Calculated properties

1. AuCuS4 (P2/c, no. 13), at 300 K: r2SCAN meta-GGA median mean free path of heat-carrying phonons 91 nm, median heat-carrier speed 2.2 km s⁻¹, median τ_ph (heat carriers) 37 ps
2. awaruite (Ni3Fe), at 600 K: r2SCAN meta-GGA median mean free path of heat-carrying phonons 8.4 nm, median heat-carrier speed 2.6 km s⁻¹, median τ_ph (heat carriers) 3.2 ps
3. BaAs2P (C2/m, no. 12), at 300 K: r2SCAN+rVV10 median mean free path of heat-carrying phonons 26 nm, median heat-carrier speed 2.0 km s⁻¹, median τ_ph (heat carriers) 12 ps
4. InBiBa2S5 (Cmc21, no. 36), at 600 K: r2SCAN+rVV10 median mean free path of heat-carrying phonons 10 nm, median heat-carrier speed 1.8 km s⁻¹, median τ_ph (heat carriers) 5.5 ps
5. CrGa2SbO8 (Cmmm, no. 65), at 600 K: r2SCAN+U median mean free path of heat-carrying phonons 11 nm, median heat-carrier speed 3.9 km s⁻¹, median τ_ph (heat carriers) 2.2 ps
6. BaAu2GeS4 (I222), at 300 K: r2SCAN+rVV10 median mean free path of heat-carrying phonons 14 nm, median heat-carrier speed 1.3 km s⁻¹, median τ_ph (heat carriers) 11 ps
7. BiBaNa (P-62m, no. 189), at 300 K: r2SCAN+rVV10 median mean free path of heat-carrying phonons 25 nm, median heat-carrier speed 1.5 km s⁻¹, median τ_ph (heat carriers) 19 ps
8. VSrSeO6 (P-31c, no. 163), at 600 K: r2SCAN meta-GGA median mean free path of heat-carrying phonons 9.3 nm, median heat-carrier speed 3.2 km s⁻¹, median τ_ph (heat carriers) 2.7 ps
9. ZrP2S6 (P42/m, no. 84), at 300 K: r2SCAN meta-GGA median mean free path of heat-carrying phonons 37 nm, median heat-carrier speed 2.3 km s⁻¹, median τ_ph (heat carriers) 16 ps
10. Hf2S (P63/mmc, no. 194), at 600 K: r2SCAN meta-GGA median mean free path of heat-carrying phonons 46 nm, median heat-carrier speed 1.8 km s⁻¹, median τ_ph (heat carriers) 23 ps
11. MnInAlTe4 (I-4), at 600 K: r2SCAN+rVV10 median mean free path of heat-carrying phonons 40 nm, median heat-carrier speed 1.6 km s⁻¹, median τ_ph (heat carriers) 22 ps
12. Ga2MnTeO8 (Cmmm, no. 65), at 600 K: r2SCAN+U median mean free path of heat-carrying phonons 21 nm, median heat-carrier speed 4.1 km s⁻¹, median τ_ph (heat carriers) 4.6 ps
13. Ce2N2Se (P-3m1), at 300 K: r2SCAN meta-GGA median mean free path of heat-carrying phonons 43 nm, median heat-carrier speed 2.5 km s⁻¹, median τ_ph (heat carriers) 17 ps
14. half-Heusler PtTmSb, at 300 K: r2SCAN meta-GGA median mean free path of heat-carrying phonons 27 nm, median heat-carrier speed 1.8 km s⁻¹, median τ_ph (heat carriers) 16 ps
15. NiMgO3 (R-3, no. 148), at 300 K: r2SCAN+U median mean free path of heat-carrying phonons 67 nm, median heat-carrier speed 4.4 km s⁻¹, median τ_ph (heat carriers) 12 ps
16. TaNSe (R-3m), at 300 K: r2SCAN+rVV10 median mean free path of heat-carrying phonons 68 nm, median heat-carrier speed 2.5 km s⁻¹, median τ_ph (heat carriers) 23 ps